Crystal	System	Method	Remark	Passivation reaction energy (negative if exothermic) exchanging atoms with O2 molecules and H2 molecules (Fermi level at mid-gap of Si) [eV]	Passivation reaction energy (negative if exothermic) from H2O, releasing 1/2 H2 (Fermi level at mid-gap of Si) [eV]
N dangling bond (backed by two Si) with added OH near the interface of Si4O5N2 on Si(001)	4.5 Å from interface 2 on the amorphous Si4O5N2 side	HSE06	one site in one model; the site was built around H, so may be tight; a lower structure may be missing; not checked against measurements	-1.53	1.08
a Si dangling bond (backed by two O and one Si) with added OH near the interface of SiO2 on Si(001) (model 2)	0.9 Å into the amorphous SiO2 from interface 1	HISS	one site in one model; the defect moves or rebonds away from this site; the site was built around H, so may be tight; a lower structure may be missing; not checked against measurements	-3.99	-1.23